Simulation summary

LaRuSn3 in I4mm, (100) surface, 9.5 Å film by LDA => work function 4.37 eV
AlZn<sub>2</sub>PdY<sub>4</sub> (10-10) surface in R-3m, 7.2 Å slab by r2SCAN => work function 3.24 eV
Sc3SeS2 in Immm, (100) surface, 7.4 Å film by HSE12s => work function 3.05 eV
CuClI (100) surface in P-1, 16.2 Å slab by HISS => work function 6.84 eV
FeIr5In4 in P4/mmm, (101) surface, 11.9 Å film by HSE06 (remark: doubtful) => work function 4.24 eV
MgNi6In5 in C2/m, (100) surface, 13.1 Å film by HSE06 => work function 4.57 eV
BiYSe (100) surface in P4/nmm, 10.6 Å slab by TASK => work function 4.36 eV
Ir<sub>2</sub>O<sub>2</sub>F<sub>3</sub> (001) surface in C2/c, 10.8 Å slab by r2SCAN => work function 6.02 eV
Bi<sub>2</sub>IrSc<sub>4</sub> (101) surface in I4/mcm, 12.3 Å slab by LDA => work function 3.85 eV
ZnSc<sub>2</sub> (100) surface in I4/mmm, 6.5 Å slab by r2SCAN => work function 3.25 eV
Ir2InGa in P4/mmm, (110) surface, 12.6 Å film by HSE12s+SOC => work function 4.80 eV
AlRh<sub>5</sub> (100) surface in Cmmm, 11.3 Å slab by BEEF-vdW => work function 5.12 eV
W<sub>5</sub>Nb<sub>4</sub> (100) surface in I4/mmm, 14.4 Å slab by PBEsol => work function 4.07 eV
CuY<sub>2</sub>La (110) surface in P4/mmm, 9.9 Å slab by vdW-DF-C09 => work function 2.31 eV
Sn<sub>6</sub>Co<sub>6</sub>Ti (10-11) surface in P6/mmm, 8.0 Å slab by PBEsol (remark: doubtful) => work function 4.54 eV
Zn<sub>2</sub>CoMn (100) surface in I4/mmm, 3.6 Å slab by LDA => work function 3.81 eV
Sc<sub>4</sub>Y<sub>5</sub>Mg (110) surface in P4/mmm, 4.9 Å slab by HSE06 => work function 2.61 eV
Ni<sub>2</sub>Ti<sub>3</sub> (101) surface in P4/mmm, 8.7 Å slab by r2SCAN => work function 4.01 eV
V2Mo in I4/mmm, (110) surface, 6.4 Å film by mBEEF => work function 4.81 eV
RuSnSe, (010) film, about 9 Å thick (on the ordered crystal's own axes) by r2SCAN => work function 4.53 eV
Pt<sub>4</sub>Rh<sub>4</sub>V (110) surface in I4/mmm, 17.3 Å slab by r2SCAN+SOC => work function 5.15 eV
BiInMg<sub>2</sub> (100) surface in Pmmn, 8.0 Å slab by r2SCAN+D4+SOC (remark: doubtful: the k-mesh, or the interpolation on it, may be too coarse) => work function 3.62 eV
Mo<sub>2</sub>WTa<sub>2</sub>S<sub>10</sub> in Cm, free-standing 2D crystal, 2-layer stack by BEEF-vdW => work function 6.14 eV
InV<sub>2</sub> (110) surface in I4/mmm, 8.9 Å slab by LDA => work function 4.75 eV